First-principles data

[transition-state theory on r2SCAN+rVV10] (0001) surface of AlN, hydrogen-terminated away from the reaction site, reaction InCH3(g) + NH2* → NH(InH(CH3))* (insertion in a surface bond) at a surface Al atom, H on three top atoms in four, a neighbouring Al bears H, 1.00 nm² cell (remark: not checked against measurements; a higher saddle may lie on the way; a lower path may exist; the path was followed in a higher electronic state; the surface rearranged as it relaxed): log10 of the rate in s⁻¹ per unoccupied site for gas-phase reactant at 1 Torr crossing the barrier at 1100 °C = 1.1, log10 of the rate in s⁻¹ per unoccupied site for gas-phase reactant at 1 Torr crossing the barrier at 1350 °C = 1.4, log10 of the rate in s⁻¹ per unoccupied site for gas-phase reactant at 1 Torr crossing the barrier at 1600 °C = 1.7, lg(k/s⁻¹), adsorbed state → TS, at 1100 °C = 2.7, lg(k/s⁻¹), adsorbed state → TS, at 1350 °C = 4.3, lg(k/s⁻¹), adsorbed state → TS, at 1600 °C = 5.5
[r2SCAN+rVV10] α-cristobalite SiO2(101) with 2.4 OSiMe3 and 2.4 OH per nm², etch step (*O)Si(CH3)3 + HF(g) + HF(g) → (*O)SiF(CH3)2 + CH4(g) + HF(g) (HF replacing CH3, with a second HF as the proton's relay), 1.63 nm² cell (remark: this method missed its lab check on barriers; a higher saddle may lie on the way): forward activation barrier starting from the adsorbed reactant = 1.92 eV, transition-state energy vs. reactants at infinite separation = 0.45 eV, Ea,rev (from the adsorbed products) = 2.73 eV, overall activation energy with desorption included, taken as the largest climb from any state to a later one = 1.92 eV
[DD-r2SCAN + one-dimensional multiphonon theory with HSE06 coupling] rutile GeO2 in P42/mnm, Ta_Ge defect, net spin 0 μB at charge +1 and 1 μB at charge 0 (remark: other routes probably dominate; such values missed their lab check badly, and real capture can be far faster): direct NMP electron capture cross section, 300 K, charge state +1 = 4.3e-14 cm²
[DFT (r2SCAN)] Ta2C in P-3m1, Zr_Ta defect (remark: not checked against measurements): heat of solution of zirconium (references: bulk Zr and bulk Ta) = 0.16 eV
[r2SCAN with semicore states] amorphous In-Zn oxide (In:Zn = 1:5), Zn atom (bonded to 4 O at 1.93 to 2.20 Å), defect-free, quenched sample 5 (remark: such values missed their lab check; a learned potential made the glass; the sign means little, as η is near 1): zinc-67 quadrupolar coupling C_Q = 28.1 MHz
[HISS] monoclinic HfO2 in P21/c, vacancy of Hf next to a vacancy of O, on the O site with 3 Hf neighbours at a mean 2.08 Å, net spin 0 μB at charge -2 and 1 μB at charge -3, in a metastable form at charge -2 (remark: such barriers missed their lab check, and real ones can be far lower): classical electron-capture energy barrier from the crossing of the configuration-coordinate curves, initial charge -2 = 0.01 eV, ΔEb for e⁻ capture (Marcus), initial charge state -2 = 0.02 eV
[HISS + transition-state theory with r2SCAN prefactors] interstitial hydrogen in low-density amorphous InGaZnO4 (5.53 g/cm³), 168-atom sample no. 4 (remark: a learned potential made the glass; the activation energy is too high, to judge by measurements; corrected for the glass's own relaxation): trap-limited defect diffusivity at 100 °C as log10(D in cm²/s), EF at the CBM, trapping in charge state -1 = -22.0, trap-limited defect diffusivity at 200 °C as log10(D in cm²/s), EF at the CBM, trapping in charge state -1 = -17.4, trap-limited defect diffusivity at 300 °C as log10(D in cm²/s), EF at the CBM, trapping in charge state -1 = -14.4, trap-limited defect diffusivity at 400 °C as log10(D in cm²/s), EF at the CBM, trapping in charge state -1 = -12.3
[DFT (LDA)] antipolar orthorhombic (Pbca) Hf0.5Zr0.5O2 with Sc on 6.25% of the cation sites and Cl on 3.12% of the anion sites, stress-free, one quasi-random Hf15Zr15Sc2O62Cl2 cell (remark: not checked against measurements): short lattice constant of the pseudocubic cell = 4.989 Å, intermediate-length cell edge in the pseudocubic setting = 5.038 Å, longest pseudocubic axis = 5.220 Å
[r2SCAN molecular dynamics] Mo(110), with half a layer of O in threefold hollows (2×1), one impact of a neutral 25 eV Xe atom, incident along the normal, aimed at a point 0.1 Å from the highest Mo atom, on a line that passes 1.77 Å from O 1.1 Å above the top and 1.78 Å from O 1.1 Å above the top, slab at 0 K, at the moment of the greatest force on the projectile (remark: one trajectory, not a mean): net force on the projectile = 37.5 eV/Å, distance between the projectile and the nearest Mo atom = 1.93 Å, depth of the impinging particle referenced to the topmost atom of the host (positive downwards) = -1.80 Å, projectile kinetic energy = 8.07 eV
[r2SCAN+rVV10] Zn+Ge co-substituted rocksalt GaN (cation-site fractions: 12.5% Zn, 12.5% Ge), stress-free, one quasi-random Ga36Zn6Ge6N48 cell (remark: this method missed its lab check): total energy difference with respect to the wurtzite phase = 812.3 meV per formula unit
[hybrid DFT (HSE06)] beta-Ga2O3, V_Ga–Ca_Ga complex, on the Ga site with 4 O neighbours at a mean 1.84 Å and the Ga site with 6 O neighbours at a mean 2.00 Å, net spin 1 μB at charge +1 and 2 μB at charge 0 (remark: the same atoms are lower as another defect; the spin is unsure; may be a broken-symmetry spin state; the carrier's state changes on the way, so the curve is extrapolated; from an extrapolated curve; such barriers missed their lab check, and real ones can be far lower): classical electron-capture energy barrier from the crossing of the configuration-coordinate curves, initial charge +1 = 0.74 eV
[r2SCAN on r2SCAN+rVV10 geometries] borosilicate glass with an atomic ratio B:Si = 4:15 (modeled as Si30B8O72), one H2O molecule, at one cell's lowest site, centred 2.08 Å from the nearest atom of the undisturbed glass, closest contact O to B 1.71 Å (remark: not checked against measurements; the glass is a bond-switching model): solution energy E_sol (gas-phase reference, negative = bound) = -0.39 eV
[r2SCAN+rVV10] Hf0.5Zr0.5O2 (polar orthorhombic, No. 29) doped with La and Ta on 6.25% and 6.25% of the cation sites respectively, (001) film at 0% biaxial strain, one quasi-random Hf14Zr14La2Ta2O64 cell, uniform polarization reversal with oxygen crossing the cation planes, through Pbcm: average displacement of the anions with respect to the cations = 0.719 Å, path-averaged effective charge of an anion = -2.03 e
[DFT (r2SCAN)] amorphous multicomponent oxide with In, Ga and Zn cations in a mole ratio of 5:1:3, O atom (bonded to 4 In; 3.03 Å from the defect) at an O vacancy holding one H (charge -1; as H on metal; the missing O was bonded to 2 In and 2 Zn; nearest metals In at 1.6 Å, In at 2.0 Å, Zn at 2.1 Å, Zn at 3.2 Å and Zn at 3.5 Å) (remark: such values missed their lab check; a learned potential made the glass; metals trap two of the electrons, and in HSE06 such forms are almost never as stable as charge +1): C_Q(¹⁷O) = -2.45 MHz, electric field gradient asymmetry parameter = 0.47
[r2SCAN+rVV10] fluorinated monoclinic ZrO2(-111), with 18.0 F per nm², reaction ZrH2* + F* + SiH4(g) → ZrH3* + SiH3F(g) at a top Zr atom (originally bonded to 6 F; already out on the surface, 6.4 Å from its lattice site), in a rebuilt form of the surface, 1.33 nm² cell (remark: not checked against measurements; includes a rearrangement of the surface; the surface has many rebuilt forms, and lower ones may exist; the surface is metastable, as it has a lower form): reaction energy of the ligand's uptake = 0.64 eV
[DFT (r2SCAN)] amorphous multicomponent oxide with In, Ga and Zn cations in a mole ratio of 1:3:6, Ga atom (with a share of the trapped electrons; neighbours O at 1.90, 1.92 and 1.96 Å; nearest metal Zn at 2.43 Å; 3.41 Å from the defect) at interstitial H (charge -1; as a hydroxyl; nearest metals Ga at 2.5 Å, Zn at 2.5 Å, In at 3.0 Å, In at 3.0 Å and Ga at 3.0 Å) (remark: not checked against measurements; a learned potential made the glass; it may ionize in a larger cell; metals trap two of the electrons, and in HSE06 such forms are almost never as stable as charge +1; without the cell's charged background, about 0.2 eV higher per unit of positive charge; with the core hole its sign may differ): initial-state Ga 1s binding energy relative to the average for gallium in the defect-free film = -0.13 eV, initial-state contribution to the Ga 1s binding energy shift, referenced to the same atom with no defect present = -0.68 eV
[r2SCAN-D4/SMD//B3LYP-D4] aqueous cleavage of the Si-O bond of Si(OSi(OH)3)F2-OSi(OH)3 (a cluster model of SiO2) by HF2⁻, 3 further explicit waters, etchant at 1 mol/L, associative path (remark: this method missed its lab check; in ωB97M-V/SMD it lies below a neighboring minimum, so is no barrier from that side): TS3 free energy referenced to the free reactants (H transfer, 25 °C) = -20.1 kJ/mol
[ωB97X-D3(BJ)] gas-phase Ti(CH3)Cl3···AlI3 adduct formed prior to ligand exchange to TiCl3I and Al(CH3)I2, singlet: d(Al–C) for the bond formed by the reaction = 4.13 Å, Mayer bond index of the Al-C bond that the reaction creates = 0.00
[hybrid DFT (HSE06)] Si on Al's site near the interface of amorphous Al2O3 on amorphous SiO2, 4.9 Å into the amorphous Al2O3 from interface 2, at a site bonded to 5 O (remark: one site in one model; a metastable level; the glass itself may hold the carrier; includes a wider rearrangement of the stack; this method missed its lab check): +2/+1 CTL referenced to the VBM of amorphous Al2O3 = 0.07 eV, Ec − E(+2/+1), amorphous Al2O3 = 5.37 eV, +2/+1 CTL referenced to the VBM of amorphous SiO2 = 0.56 eV, Ec − E(+2/+1), amorphous SiO2 = 6.92 eV, +1/0 CTL referenced to the VBM of amorphous Al2O3 = 5.18 eV, Ec − E(+1/0), amorphous Al2O3 = 0.25 eV
[r2SCAN ΔSCF] monoclinic ZrO2 in P21/c, Cl on O's site next to La on Zr's site, charge +2, on the O site with 3 Zr at 2.05 to 2.16 Å, atom: Cl with 2 O at 1.81 to 2.05 Å, 3 Zr at 2.51 to 3.23 Å and 1 La at 2.85 Å, part of the defect (remark: such values missed their lab check, which had only other elements): ΔEB(Cl 2p) relative to Cl_O (q = +1) = 2.02 eV, initial-state contribution to the Cl 2p core-level shift relative to substitutional Cl on the O site in charge state +1 = 2.53 eV, final-state relaxation contribution to the Cl 2p BE shift (reference: Cl on the O sublattice at charge +1) = -0.51 eV
[DFT-PBEsol] a single Mg adatom on Ti(0001) (remark: the same calculation in r2SCAN+rVV10 missed its lab check on barriers; the program warned about an electronic state): lowest hopping diffusion barrier = 0.031 eV
[r2SCAN on HSE06 geometries] alpha-Al2O3, Ga_Al–Ga_Al complex, charge +1, spin 1/2, about C1 symmetry, nucleus: O with 4 Al at 1.89 to 2.08 Å, 2.42 Å from the atom with the most spin: nuclear quadrupole coupling constant of ¹⁷O = -2.54 MHz, local spin population from Voronoi analysis = 0.247 electrons
[optB88-vdW//rev-vdW-DF2] dissociation step *CH2C → *CH2 + *C on the (100) facet of Ir (remark: the same calculation in rev-vdW-DF2 missed its lab check): barrier height from the adsorbed reactant to the transition state = 1.45 eV
[DFT (r2SCAN)] amorphous multicomponent oxide with In, Ga and Zn cations in a mole ratio of 2:3:1, In atom (bonded to 5 O; 3.42 Å from the defect) at an O vacancy with one H 2.5 Å away (charge -1; as H on metal; the missing O was bonded to 2 Ga and 1 Zn; the metals nearest to the vacant site are Ga at 1.4 Å, Zn at 1.6 Å, Ga at 2.9 Å, Ga at 3.4 Å and Zn at 3.4 Å) (remark: not checked against measurements; a learned potential made the glass; metals trap two of the electrons, and in HSE06 such forms are almost never as stable as charge +1; without the cell's charged background, about 0.2 eV higher per unit of positive charge; with the core hole its sign may differ): initial-state In 1s binding energy relative to the average for indium in the defect-free film = 0.17 eV, initial-state contribution to the In 1s binding energy shift, referenced to the same atom with no defect present = 0.00 eV
[r2SCAN-D4//ωB97X-D3(BJ)] gas-phase abstraction reaction of Cl atoms with Ta(CH3)3Cl2 to give Ta(CH2)(CH3)2Cl2 and HCl (remark: the same calculation in ωB97M-V missed its lab check on transition metals' reaction enthalpies): molar reaction enthalpy ΔrH at T = 298 K = -40.8 kJ/mol
[DFT (r2SCAN)] amorphous In-Ga oxide (In:Ga = 3:1), In atom (with a share of the trapped electrons; neighbours O at 2.15, 2.15, 2.20, 2.28 and 2.33 Å; nearest metal In at 2.96 Å; 3.13 Å from the defect) at interstitial H (charge -1; as a hydroxyl; nearest metals Ga at 2.4 Å, In at 2.6 Å, In at 2.7 Å, In at 2.8 Å and In at 2.9 Å) (remark: such values missed their lab check, which had only other elements; a learned potential made the glass; metals trap two of the electrons, and in HSE06 such forms are almost never as stable as charge +1; includes a lasting rearrangement of the glass): ¹¹⁵In quadrupolar coupling constant C_Q = -113 MHz, electric field gradient asymmetry parameter = 0.16
[rev-vdW-DF2] Ru(acac)3 adsorbed on Al-terminated RuAl(100) precovered with 4.3 C2H5 per nm², 1.61 nm² cell, acac: acetylacetonate: shortest O-Al distance (adsorbate O, surface Al) = 1.78 Å, longest C-C bond length in the adsorbate = 1.51 Å, longest intra-adsorbate Ru-O bond length = 2.29 Å, longest intra-adsorbate C-O bond length = 1.41 Å, longest intra-adsorbate Ru-C bond length = 2.43 Å
[DFT (r2SCAN)] bixbyite In2O3, Mo_In–Al_In complex, charge +3, on the In site with 6 O at 2.18 Å and the In site with 6 O at 2.13 to 2.23 Å, atom: O with 1 Mo at 1.82 Å and 2 In at 2.36 to 2.39 Å, 1.8 Å from the defect: ground-state Bader charge of O = -1.11 e, shift in the QTAIM atomic charge of O from its value in the defect-free crystal = 0.18 e
[PBEsol with a finer k-mesh on r2SCAN+rVV10 geometries] ferroelectric t-PbZr0.5Ti0.5O3(001) (space group P4mm) between O-terminated IrO2(101) electrodes in short circuit, 11 cation planes thick, ending in (Zr,Ti)O2, ordered alloy, rutile IrO2 strained to fit the film, abrupt single-domain model (remark: the same calculation in r2SCAN+rVV10 missed its lab check; the electrode is strained by up to 5.9%; an electrode reconstructed; includes any change in the interface's bonding): change in the interfacial barrier EC − EF on ferroelectric switching (P away from minus toward the electrode) = 1.05 eV
[DFT (r2SCAN)] rhenium in place of an niobium atom in amorphous NbN, mean over sites (remark: not checked against measurements; a learned potential made the glass): substitution energy relative to bulk Re and bulk Nb = 2.61 eV
[r2SCAN with half a core hole] amorphous multicomponent oxide with In, Ga and Zn cations in a mole ratio of 2:2:1, O atom (neighbours Ga at 1.95 Å (which has 5 O), Ga at 2.05 Å (5 O), In at 2.19 Å (5 O), In at 2.29 Å (6 O)), defect-free, quenched sample 7, 1 eV broadening, energy scale calibrated to ZnO's measured peak (remark: not checked against measurements; a learned potential made the glass): X-ray absorption cross-section σ at O K-edge peak 1 of 3 = 1.34 Mb, peak absorption cross section at the oxygen K edge (2nd peak out of 3) = 0.88 Mb, peak absorption cross section σ_peak at the oxygen K edge (3rd peak out of 3) = 0.77 Mb
[DFT (r2SCAN)] NbAs in I41md, freestanding 0.68 nm (112) film, 6 atomic layers, unlike faces with the top one Nb-terminated, with 3.2 N atoms/nm² adsorbed in an ordered layer on the top face (remark: magnetic here, unlike the bulk, perhaps spuriously): N height above the topmost atom of the film = 1.17 Å, shortest N(ads)–Nb interatomic distance = 1.89 Å